W3TaSe5Te3 [P3m1], neutral selenium vacancy (site 2 of 5), 48-atom cell by rev-vdW-DF2 (remark: doubtful: the cells may differ in a second way, such as a distortion that only some of them made, so their differences needn't come from the stated change) -> average DOS within approximately ±0.4 eV of the Fermi level 0.309 states/eV per atom
Ti4CO5 [P-1], neutral titanium vacancy (next to 2 C and 4 O), 30-atom cell, from the pure elements by r²SCAN -> energy of formation 4.1 eV
Al2MnTi [P4/mmm] by PBEsol+DMFT -> long-time d-shell moment in the paramagnet (maximum over sites) 2.363 μB, maximum equal-time d-shell moment 2.821 μB
Au2MgCa(110) surface [P4/mmm], 12.1 Å film by r²SCAN (remark: doubtful) -> average DOS within approximately ±0.2 eV of the Fermi level 0.497 states/eV per atom
Mo3ScCo8 [P1], close pair by r2SCAN+rVV10 (remark: doubtful: it includes the strain energy of another functional's geometry) -> pairwise interaction energy ΔE_int (positive = repulsive) -1.766 eV
Ga2AgPt3(110) surface [P4/mmm], 4.0 Å film by TASK -> E_vac − EF 4.4 eV
Nb2Sn3S6Se4 [Cm] by HSE06+D3(BJ) -> calculated Eg^dir 0.611 eV
GaAuS2 [Cc], gallium-site germanium, 1 in 8 by r²SCAN -> total magnetization of the cell 1 μB, largest local magnetic moment (spin contribution) 0.174 μB
Pt2Fe(001) surface [I4/mmm], 17.0 Å film by GGA-PBEsol -> total magnetic moment per atom 1.2 Bohr magnetons per atom
Ga5InTe3Se3, neutral tellurium-on-gallium antisite (site 5 of 5) in a sheet, 36-atom cell by GGA-PBEsol (remark: doubtful) -> E_vac − EF 4.5 eV
Y2Ir3GaSi4 [P-4m2], Al substituting for Ga, 1 in 4 by r²SCAN -> ΔE_sub -0.6 eV
Zr2PdGe2 [C2/m], neutral Zr vacancy (15-fold site), 30-atom cell, from the pure elements by r²SCAN -> energy of formation 3.5 eV